- thermal atomic layer deposition of Cu on Cu(111) with Cu(P(CH3)3)(acac) as precursor and B2H6 as co-reactant, doses: 10 Pa for 2 s then 100 Pa for 10 s, with 5 s purges, acac: acetylacetonate: a mean-field microkinetic model on r2SCAN+rVV10//rev-vdW-DF2 (worse than guessing on published processes) (remark: this model missed its lab check; the model has no sink for the precursor's carbon, so any that stays limits growth; self-limited growth, with solid B2O3 favoured; not yet steady; growth that counts as self-limited may still rise with the dose) net Cu GPC at 200 °C 4.8 atoms/nm²